Calculated properties

[BEEF-vdW] CmCl3 in #176: net spin moment = 1.75 Bohr magnetons per atom
[PBEsol] Ga3PAs2, (010)-oriented film, t_film ≈ 10 Å, surface ∥ parent {10-10}_hex, Bi replacing the outermost As: mean NN distance = 2.426 angstrom, distance between the outermost atomic planes = 9.327 angstrom, separation between a replacement atom and the closest atom in the rest of the thin film = 2.624 angstrom